Task: estimate the HISS result for an O vacancy in amorphous In-Ga-Zn oxide (In:Ga:Zn = 2:1:2) (161-atom sample no. 7, Fermi level at the conduction band minimum, against ½O2) (remark: a learned potential made the glass; not checked against measurements; the highest saddle's energy is only estimated).
Answer: formation plus migration energy for long-range diffusion, from the lowest-energy site, charge state +2 4.15 eV

Q: What does HISS give for interstitial H in amorphous In-Ga-Zn oxide (In:Ga:Zn = 3:1:1) (168-atom sample no. 4, Fermi level at the conduction band minimum, against ½H2) (remark: a learned potential made the glass; the activation energy is too high, to judge by measurements; the highest saddle's energy is only estimated)?
A: The formation plus migration energy for long-range diffusion, from the lowest-energy site, charge state +1 is 0.28 eV.

Q: What does HSE06 (relaxed in HSE06) give for missing oxygen atom in the amorphous Ga₂O₃ network (number of atoms: 180, sample index: 5, Fermi level: CBM, reference: ½O₂) (remark: a learned potential made the glass; not checked against measurements)?
A: The formation plus migration energy for long-range diffusion, from the lowest-energy site, charge state +2 is 5.31 eV.

Q: What does DFT-HSE06 give for H interstitial in amorphous In-Ga-O (In:Ga = 1:5) (number of atoms: 180, sample index: 3, Fermi level: CBM, reference: ½H₂) (remark: a learned potential made the glass; the activation energy is too high, to judge by measurements)?
A: The formation plus migration energy for long-range diffusion, from the lowest-energy site, charge state +1 is 0.71 eV.

Q: What does DD-PBE0 give for interstitial H in amorphous In-Ga-Zn oxide (In:Ga:Zn = 1:1:4) (156-atom sample no. 3, Fermi level at the conduction band minimum, against ½H2) (remark: a learned potential made the glass; the activation energy is too high, to judge by measurements)?
A: The formation plus migration energy for long-range diffusion, from the lowest-energy site, charge state +1 is 0.68 eV.

Q: What does DD-PBE0 give for H interstitial in amorphous Ga-Zn-O (Ga:Zn = 1:1) (number of atoms: 162, sample index: 8, Fermi level: CBM, reference: ½H₂) (remark: a learned potential made the glass; the activation energy is too high, to judge by measurements)?
A: The formation plus migration energy for long-range diffusion, from the lowest-energy site, charge state +1 is 1.27 eV.

Task: estimate the DFT-r2SCAN result for H interstitial in amorphous In-Ga-O (In:Ga = 1:1) (number of atoms: 180, sample index: 5, Fermi level: CBM, reference: ½H₂) (remark: a learned potential made the glass; the activation energy is too high, to judge by measurements).
Answer: formation plus migration energy for long-range diffusion, from the lowest-energy site, charge state +1 0.10 eV

Q: What does DFT-HSE06 give for an O vacancy in amorphous In-Zn oxide (In:Zn = 1:2) (156-atom sample no. 3, Fermi level at the conduction band minimum, against ½O2) (remark: a learned potential made the glass; not checked against measurements)?
A: The formation plus migration energy for long-range diffusion, from the lowest-energy site, charge state +2 is 2.72 eV.

Q: What does DFT-r2SCAN give for an O vacancy in amorphous In-Ga-Zn oxide (In:Ga:Zn = 10:1:1) (177-atom sample no. 4, Fermi level at the conduction band minimum, against ½O2) (remark: a learned potential made the glass; not checked against measurements; a lower path may be missing)?
A: The formation plus migration energy for long-range diffusion, from the lowest-energy site, charge state +2 is 2.25 eV.

Task: estimate the DFT-HSE06 result for a-In-Ga-Zn-O (In:Ga:Zn = 5:1:3) containing an H_i defect (number of atoms: 168, sample index: 2, Fermi level: CBM, reference: ½H₂) (remark: a learned potential made the glass; the activation energy is too high, to judge by measurements).
Answer: formation plus migration energy for long-range diffusion, from the lowest-energy site, charge state +1 0.04 eV

Q: What does HISS give for oxygen vacancy in amorphous In–Ga–Zn–O (In:Ga:Zn = 1:4:1) (number of atoms: 174, sample index: 3, Fermi level: CBM, reference: ½O₂) (remark: a learned potential made the glass; not checked against measurements)?
A: The formation plus migration energy for long-range diffusion, from the lowest-energy site, charge state +2 is 5.49 eV.

Q: What does DFT-r2SCAN give for H interstitial in amorphous In-Ga-O (In:Ga = 3:1) (number of atoms: 180, sample index: 1, Fermi level: CBM, reference: ½H₂) (remark: a learned potential made the glass; the activation energy is too high, to judge by measurements)?
A: The formation plus migration energy for long-range diffusion, from the lowest-energy site, charge state +1 is -0.25 eV.